Computed values

r2SCAN ΔSCF predicts that C at the Si position (C_Si) in β-silicon nitride (charge -2, atom: N with 1 C at 1.51 Å and 2 Si at 1.71 to 1.72 Å, 1.5 Å from the defect) (remark: such values missed their lab check) has a N 1s core-level shift relative to the same site in the perfect crystal of -1.43 eV, a N 1s binding energy minus its site-averaged value in the defect-free lattice of -1.33 eV, an initial-state contribution to the N 1s core-level shift relative to the same site in the perfect crystal of -1.16 eV and a final-state relaxation contribution to the N 1s BE shift from the perfect-lattice value at the same site of -0.27 eV.
r2SCAN+rVV10 predicts that TiO2 in the anatase structure with Ti-site substitution of 1 Ce per 8 f.u. (stress-free, space group Cmm2, the ideal anatase cell's axes a ≤ b) (remark: this method missed its lab check; functionals give different space groups; the cell is polar, so this may be a frozen ferroelectric's response) has a frequency of the soft mode polarized along a of 36 cm^-1, a soft-mode wavenumber along b of 33 cm^-1, a soft-mode frequency along the c axis of 234 cm^-1, a fraction of the a-axis ionic permittivity due to the soft mode of 0.75, a soft-mode share of the b-axis lattice permittivity of 0.19 and a soft-mode fraction of the ionic dielectric constant along c of 0.12.